Computed values

Crystal	Symmetry	Case	Theory	Result
tetragonal ordered BeSe$_{0.25}$Te$_{0.75}$	P-4m2, No. 115	-	GFN1-xTB (tight binding)	lowest ω$_{opt}$(Γ) (< 0 if imaginary) 94.33 cm^-1
monoclinic Au$_2$Ga$_2$SSe$_3$	Pm, No. 6	-	rVV10	lowest ω$_{opt}$(Γ) (< 0 if imaginary) 40.43 cm^-1
rhombohedral B$_7$Bi$_3$P$_2$Sb$_2$	R3m, No. 160	at 5 GPa	GGA-PBEsol	lowest ω$_{opt}$(Γ) (< 0 if imaginary) 41.07 cm^-1
tetragonal CaCl$_2$Cs$_2$I$_2$	I4/mmm, No. 139	-1.5% uniaxial strain along [100]	r²SCAN	lowest ω$_{opt}$(Γ) (< 0 if imaginary) 30.64 cm^-1; average ε$_∞$ 2.857; zero-frequency electronic refractive index (directional average) 1.690